DFT results

r2SCAN run on CuNi2O4 in C2/m finished: first-stage gravimetric O2 release capacity = 2.3 %
r2SCAN+U run on triclinic NbTiBiO6 in P1 finished: first-stage gravimetric O2 release capacity = 5.4 %
r2SCAN+U run on La3U2O10 in Cm finished: first-stage gravimetric O2 release capacity = 0.8 %
r2SCAN+U run on Li4Ni3Sn5O16 in P1 finished: first-stage gravimetric O2 release capacity = 1.5 %